Calculated properties

At the DFT-PBE level, the (10-10) AuZn surface (space group P6_3/mmc) (10.5 Å slab) shows a mean distance to the nearest neighbour of 2.641 Å, a distance between the film's outermost nuclei of 8.674 Å and a shortest distance between two atoms of 2.595 Å.
According to DFT-PBEsol, Al6SiGe (space group P-6m2) has a density of states within about 0.4 eV of the Fermi level of 0.445 states/eV per atom.
According to MACE-MPA-0+D3(BJ) (machine-learned potential), InAlGa2O6 (space group R3) has a shear modulus (Hill average) of 87.39 GPa, a Young's modulus (Hill average) of 228.4 GPa, an elastic constant C11 of 347.8 GPa, an elastic constant C12 of 159.9 GPa, an elastic constant C13 of 118.2 GPa and an elastic constant C33 of 297.3 GPa.
At the DFT-PBE level, the (11-20) Li4AgCuSb2 surface (space group R3m) (11.5 Å slab) shows an electron affinity of 3.44 eV.
At the DFT-PBE level, the (100) Ga4AlAs5 surface (space group I-4) (9.1 Å slab) shows a calculated band gap of 0.92 eV. When Al0.2Ga0.8As (alloy, F-43m) is measured, the band gap is 1.76 eV (film, low temperature, -400 mV bias, photocurrent onset).
According to r2SCAN+D3(BJ)-ATM, LiCuO2 (space group C2/m) has a bulk modulus of 96 GPa.
According to PBE+D3(BJ), a two-dimensional crystal of Ga3P3H2 (space group R3m) (thickness of 2 layers) (remark: doubtful) has an ionization potential of 2.75 eV.
At the PBE+rVV10L level, the point defect C_{Ge} in GeSi5 (space group P-1) (substituted fraction x = 1/4) shows a calculated gap between filled and empty levels of 0.143 eV.